Calculated properties

compound, symmetry, method, result
C11H8Cl2N2OS, P-1, r2SCAN+rVV10, electron density-of-states effective mass 5.9 m_e; N_C (300 K) 3.6e+20 per cm³; CB1–CB2 separation 0.08 eV; effective mass (holes) 27 m_e; valence-band density-of-states effective mass 14 m_e; effective density of states for holes at T = 300 K 1.4e+21 per cm³
Rb2AuHCl6, I4/mmm, r2SCAN+rVV10, electron density-of-states effective mass 4.2 m_e; N_C (300 K) 2.2e+20 per cm³; CB1–CB2 separation 4.11 eV; effective mass (holes) 1.0 m_e; valence-band density-of-states effective mass 6.1 m_e; effective density of states for holes at T = 300 K 3.7e+20 per cm³
copper selenate, #62, r2SCAN meta-GGA, electron density-of-states effective mass 18 m_e; N_C (300 K) 1.9e+21 per cm³; energy separation to the next conduction band of the same spin 0.00 eV; effective mass (holes) 6.6 m_e; valence-band density-of-states effective mass 8.7 m_e; effective density of states for holes at T = 300 K 6.4e+20 per cm³
layered lithium cobalt oxide, -, r2SCAN+U, electron density-of-states effective mass 6.2 m_e; N_C (300 K) 3.9e+20 per cm³; CB1–CB2 separation 0.50 eV; effective mass (holes) 3.5 m_e; valence-band density-of-states effective mass 12 m_e; effective density of states for holes at T = 300 K 1.1e+21 per cm³
Pb₃WO₆, #14, r2SCAN+rVV10, electron density-of-states effective mass 2.1 m_e; N_C (300 K) 7.6e+19 per cm³; CB1–CB2 separation 0.21 eV; effective mass (holes) 1.8 m_e; valence-band density-of-states effective mass 2.4 m_e; effective density of states for holes at T = 300 K 9.3e+19 per cm³
CsPbTmBr₆, #149, r2SCAN+rVV10, electron density-of-states effective mass 2.4 m_e; N_C (300 K) 9.5e+19 per cm³; CB1–CB2 separation 0.11 eV; effective mass (holes) 6.8 m_e; valence-band density-of-states effective mass 6.5 m_e; effective density of states for holes at T = 300 K 4.1e+20 per cm³
LiIr(SO₄)₂, #12, r2SCAN meta-GGA, electron density-of-states effective mass 4.6 m_e; N_C (300 K) 2.5e+20 per cm³; CB1–CB2 separation 0.68 eV; effective mass (holes) 3.8 m_e; valence-band density-of-states effective mass 14 m_e; effective density of states for holes at T = 300 K 1.3e+21 per cm³
Ca₂AlTiSi₂O₉F, #1, r2SCAN meta-GGA, electron density-of-states effective mass 10 m_e; N_C (300 K) 7.9e+20 per cm³; CB1–CB2 separation 0.36 eV; effective mass (holes) 5.2 m_e; valence-band density-of-states effective mass 9.0 m_e; effective density of states for holes at T = 300 K 6.7e+20 per cm³
AgHfSi₂O₇, #5, r2SCAN meta-GGA, electron density-of-states effective mass 7.8 m_e; N_C (300 K) 5.4e+20 per cm³; energy separation to the next conduction band of the same spin 4.13 eV; effective mass (holes) 5.4 m_e; valence-band density-of-states effective mass 7.4 m_e; effective density of states for holes at T = 300 K 5.1e+20 per cm³
cubic rubidium borohydride, #216, r2SCAN meta-GGA, electron density-of-states effective mass 1.6 m_e; N_C (300 K) 5.2e+19 per cm³; CB1–CB2 separation 2.19 eV; effective mass (holes) 5.0 m_e; valence-band density-of-states effective mass 11 m_e; effective density of states for holes at T = 300 K 8.6e+20 per cm³
C₁₅H₁₈N₂O₄, #2, r2SCAN+rVV10, electron density-of-states effective mass 6.7 m_e; N_C (300 K) 4.3e+20 per cm³; CB1–CB2 separation 0.05 eV; effective mass (holes) 5.3 m_e; valence-band density-of-states effective mass 3.9 m_e; effective density of states for holes at T = 300 K 2e+20 per cm³
C₂₄H₂₄MnN₆O₁₀, #2, r2SCAN+rVV10, electron density-of-states effective mass 2.2 m_e; N_C (300 K) 8e+19 per cm³; energy separation to the next conduction band of the same spin 0.10 eV; energy distance to the bottom of the conduction band of opposite spin 0.10 eV; valence-band density-of-states effective mass 14 m_e; effective density of states for holes at T = 300 K 1.3e+21 per cm³
GdAuO₃, #57, r2SCAN meta-GGA, electron density-of-states effective mass 8.0 m_e; N_C (300 K) 5.7e+20 per cm³; energy separation to the next conduction band of the same spin 0.00 eV; effective mass (holes) 1.8 m_e; valence-band density-of-states effective mass 3.9 m_e; effective density of states for holes at T = 300 K 1.9e+20 per cm³
double perovskite Sr₂GdSbO₆, -, r2SCAN meta-GGA, electron density-of-states effective mass 0.47 m_e; N_C (300 K) 8e+18 per cm³; energy separation to the next conduction band of the same spin 0.12 eV; effective mass (holes) 2.6 m_e; valence-band density-of-states effective mass 5.7 m_e; effective density of states for holes at T = 300 K 3.4e+20 per cm³
C₄₂H₃₀N₂O₂, #2, r2SCAN+rVV10, electron density-of-states effective mass 4.5 m_e; N_C (300 K) 2.4e+20 per cm³; CB1–CB2 separation 1.58 eV; effective mass (holes) 7.7 m_e; valence-band density-of-states effective mass 5.6 m_e; effective density of states for holes at T = 300 K 3.3e+20 per cm³
Np₃CmO₈, #166, r2SCAN meta-GGA, electron density-of-states effective mass 4.5 m_e; N_C (300 K) 2.4e+20 per cm³; energy separation to the next conduction band of the same spin 0.00 eV; energy distance to the bottom of the conduction band of opposite spin 1.18 eV; effective mass (holes) 7.8 m_e; valence-band density-of-states effective mass 3.5 m_e
K2CdBrCl3, Immm, r2SCAN+rVV10, electron density-of-states effective mass 0.54 m_e; N_C (300 K) 1e+19 per cm³; CB1–CB2 separation 1.85 eV; effective mass (holes) 0.88 m_e; valence-band density-of-states effective mass 2.1 m_e; effective density of states for holes at T = 300 K 7.9e+19 per cm³
Cs₂CdSnTe₄, #121, r2SCAN+rVV10, electron density-of-states effective mass 0.40 m_e; N_C (300 K) 6.4e+18 per cm³; CB1–CB2 separation 1.96 eV; effective mass (holes) 0.91 m_e; valence-band density-of-states effective mass 1.6 m_e; effective density of states for holes at T = 300 K 5.2e+19 per cm³
Y3Re2O10, C2/m, r2SCAN meta-GGA, electron density-of-states effective mass 5.4 m_e; N_C (300 K) 3.2e+20 per cm³; energy separation to the next conduction band of the same spin 0.27 eV; effective mass (holes) 7.3 m_e; valence-band density-of-states effective mass 5.1 m_e; effective density of states for holes at T = 300 K 2.9e+20 per cm³
CsTlSnCl₄, #107, r2SCAN+rVV10, electron density-of-states effective mass 1.6 m_e; N_C (300 K) 4.9e+19 per cm³; CB1–CB2 separation 0.00 eV; effective mass (holes) 0.26 m_e; valence-band density-of-states effective mass 0.87 m_e; effective density of states for holes at T = 300 K 2e+19 per cm³
RbAuSe, Cmcm, r2SCAN+rVV10, electron density-of-states effective mass 0.71 m_e; N_C (300 K) 1.5e+19 per cm³; CB1–CB2 separation 0.13 eV; effective mass (holes) 0.92 m_e; valence-band density-of-states effective mass 1.0 m_e; effective density of states for holes at T = 300 K 2.7e+19 per cm³
YAg(SeO₄)₂, #148, r2SCAN meta-GGA, electron density-of-states effective mass 0.49 m_e; N_C (300 K) 8.7e+18 per cm³; CB1–CB2 separation 2.14 eV; effective mass (holes) 5.5 m_e; valence-band density-of-states effective mass 13 m_e; effective density of states for holes at T = 300 K 1.2e+21 per cm³
Rb₄H₄Te₂O₁₀·10H₂O, #2, r2SCAN meta-GGA, electron density-of-states effective mass 0.84 m_e; N_C (300 K) 1.9e+19 per cm³; CB1–CB2 separation 1.30 eV; valence-band density-of-states effective mass 18 m_e; effective density of states for holes at T = 300 K 1.9e+21 per cm³; splitting of the top two valence bands 0.03 eV
BaCaHfSnO6, F-43m, r2SCAN meta-GGA, electron density-of-states effective mass 0.37 m_e; N_C (300 K) 5.7e+18 per cm³; CB1–CB2 separation 0.36 eV; effective mass (holes) 2.0 m_e; valence-band density-of-states effective mass 6.1 m_e; effective density of states for holes at T = 300 K 3.8e+20 per cm³
K2Tl3AgBr6, C2/m, r2SCAN+rVV10, electron density-of-states effective mass 0.37 m_e; N_C (300 K) 5.8e+18 per cm³; CB1–CB2 separation 0.71 eV; effective mass (holes) 2.2 m_e; valence-band density-of-states effective mass 5.5 m_e; effective density of states for holes at T = 300 K 3.2e+20 per cm³
BaSiTeO6, P-31c, r2SCAN meta-GGA, electron density-of-states effective mass 0.61 m_e; N_C (300 K) 1.2e+19 per cm³; CB1–CB2 separation 0.24 eV; effective mass (holes) 5.7 m_e; valence-band density-of-states effective mass 18 m_e; effective density of states for holes at T = 300 K 1.9e+21 per cm³
K2NaMnF6, I4/mmm, r2SCAN+U, electron density-of-states effective mass 5.3 m_e; N_C (300 K) 3.1e+20 per cm³; energy distance to the bottom of the conduction band of opposite spin 2.05 eV; effective mass (holes) 11 m_e; valence-band density-of-states effective mass 7.3 m_e; effective density of states for holes at T = 300 K 4.9e+20 per cm³
BaCuInF7, C2/c, r2SCAN meta-GGA, electron density-of-states effective mass 29 m_e; N_C (300 K) 4e+21 per cm³; energy separation to the next conduction band of the same spin 0.00 eV; valence-band density-of-states effective mass 32 m_e; effective density of states for holes at T = 300 K 4.5e+21 per cm³; separation of the two highest valence bands in the VBM spin channel 0.00 eV
C₁₇H₁₆N₄, #7, r2SCAN+rVV10, electron density-of-states effective mass 4.4 m_e; N_C (300 K) 2.3e+20 per cm³; CB1–CB2 separation 0.10 eV; effective mass (holes) 9.8 m_e; valence-band density-of-states effective mass 6.4 m_e; effective density of states for holes at T = 300 K 4.1e+20 per cm³
Bi₂RuO₅, #14, r2SCAN meta-GGA, electron density-of-states effective mass 7.8 m_e; N_C (300 K) 5.5e+20 per cm³; energy separation to the next conduction band of the same spin 0.00 eV; effective mass (holes) 0.87 m_e; valence-band density-of-states effective mass 3.0 m_e; effective density of states for holes at T = 300 K 1.3e+20 per cm³
C₁₂H₁₄O₂S, #4, r2SCAN+rVV10, electron density-of-states effective mass 6.4 m_e; N_C (300 K) 4.1e+20 per cm³; CB1–CB2 separation 0.00 eV; effective mass (holes) 9.1 m_e; valence-band density-of-states effective mass 6.8 m_e; effective density of states for holes at T = 300 K 4.5e+20 per cm³
NaGd₂RuO₆, #14, r2SCAN meta-GGA, electron density-of-states effective mass 7.6 m_e; N_C (300 K) 5.3e+20 per cm³; energy separation to the next conduction band of the same spin 0.00 eV; effective mass (holes) 5.1 m_e; valence-band density-of-states effective mass 7.9 m_e; effective density of states for holes at T = 300 K 5.5e+20 per cm³